Calculated properties

| Compound | Symmetry | System | Method | Calculated VBM–CBM gap [eV] |
|---|---|---|---|---|
| C10H18Br2N4Te2Sn | P-1 | - | HSE06+D3(BJ) | 3.5 |
| orthorhombic WNiAl | Cmmm | - | rSCAN | 0.0 |
| monoclinic Fr₃CuAg₂Sb₂ | C2/m | - | r2SCAN+D4+SOC | 1.4 |
| monoclinic ordered Cu₂GeTe₀.₅S₀.₅Se₂ | Cm | -1% biaxial strain in the (010) plane | HSE06 | 1.0 |
| orthorhombic Ba₂IrCuIn₄ | Amm2 | - | r2SCAN | 0.0 |
| tetragonal KNaTlPO₄ | I4̄ | - | HLE17 | 4.7 |
| monoclinic C₂H₆Hg | P2₁/c | at 2 GPa | r2SCAN+rVV10 | 4.1 |
| BiSbSe3 | C2/m | - | evGW@r2SCAN | 1.0 |
| trigonal Si₉C₇ | P3m1 | - | rev-vdW-DF2 | 0.0 |
| monoclinic CaWSe₄ | P2/c | - | HSE06 | 0.6 |
| orthorhombic Si₂C₃ | Imm2 | at 3 GPa | HSE06 | 0.0 |
| tetragonal ordered LiMg₀.₅Cd₀.₅P | P4̄m2 | - | sX-LDA | 1.7 |
| trigonal BaRhO₆Br | P312 | - | HSE06 | 2.6 |
| tetragonal Na₂AgBiS₄ | I4̄ | - | LDA | 0.4 |
| monoclinic ZrNbSe₃Te | Pm | +1.5% biaxial strain in the (001) plane | HSE12s | 0.0 |
| CeRu2CP | Cmcm | +1.5% biaxial strain in the (001) plane | PBEsol | 0.0 |